Computed values

- the reaction Al(CH3)2Cl* + CuCl* → Al(CH3)2Cl2* + Cu* on Al/Cu-terminated θ-CuAl2(101): RPBE//rev-vdW-DF2 (remark: this method puts whole depositions too far uphill) reaction energy relative to isolated adsorbed species, without coadsorbate interactions 0.09 eV